DFT results

| compound | space group | functional | result |
|---|---|---|---|
| Al8Ir2Pd | Immm, No. 71 | r²SCAN | principal EFG component Vzz at the Pd site 4.32 ×10²¹ V/m²; palladium electric field gradient (EFG) asymmetry parameter 0.54; magnitude of e²qQ/h at the Pd site 68.9 MHz; highest NQR transition frequency for Pd 19.7 MHz |
| Sr3Cu2In9 | Immm | r²SCAN | principal EFG component Vzz at the Cu site -0.98 ×10²¹ V/m²; copper electric field gradient (EFG) asymmetry parameter 0.32; magnitude of e²qQ/h at the Cu site 5.24 MHz; highest NQR transition frequency for Cu 2.66 MHz |
| Y5Ru4Zn | P4/mmm | r²SCAN | hyperbolic bandwidth 0.00 eV; mean interband ε″ (800–2500 nm) 16 |
| Ca2Rh4Sb3Sn | P-4m2, No. 115 | r²SCAN | hyperbolic bandwidth 0.00 eV; mean interband ε″ (800–2500 nm) 37 |
| Sb2ZnZr5 | I4/mcm, No. 140 | r²SCAN | lightness (L*) 73; color coordinate a* 6; b* 6; C* value in CIELAB color space 8 |
| Br6ScY | C2, No. 5 | r2SCAN+rVV10 | me* (13° from [101]) 2.0 m_0; effective mass of electrons along the crystallographic b axis 2.1 m_0; me* (15° from [10−1]) 3.5 m_0 |
| Cs2Na2NpSe4 | C2/m, No. 12 | HSE | calculated energy gap 2.01 eV |
| CdH5Rb3 | I4/mcm, No. 140 | r²SCAN | Rb 4p electron count per atom (filled states) 6.0; band center ε_4p − E_VBM of occupied Rb states -10.76 eV; Cd 4d electron count per atom (filled states) 10; band center ε_4d − E_VBM of occupied Cd states -7.53 eV; H 1s electron count per atom (filled states) 1.6; band center ε_1s − E_VBM of occupied H states -1.57 eV |